First-principles data

Compound, Space group, System, Functional, Result
Fe4Co4N, I4/mmm, shear strain of +3.6% between the [110] and [001] directions, DFT (r2SCAN), density of states within about 0.2 eV of the Fermi level 0.482 states/eV per atom; spin polarisation near the Fermi level -40.04 %; largest spin moment on one atom 2.842 μB
antiperovskite Sc3InN, -, "uniaxial ε_[001] = +1.5%, ε⊥ = 0", DFT (r2SCAN), "density of states within about 0.2 eV of the Fermi level 0.491 states/eV per atom; energy relative to the unstrained cell 2.547 meV/atom; uniaxial stress, positive in tension 3.177 GPa"